Calculated properties

α-cristobalite SiO2(101) with a single-silanol density of 4.9 nm⁻², band of the Si-O stretch of OH bonded to Si (mixed with the motion of the slab's own bonds; the highest in wavenumber of 3 such; one mode per cell) at the reacting site after the step O-H* + Si(nPr)(OMe)3 → O-Si(OMe)3* + C3H8, in-plane cell area of 1.6 nm² / r2SCAN+rVV10 (remark: not checked against measurements; the product may have lower forms) / IR intensity per cell with the field normal to the surface: 18 km/mol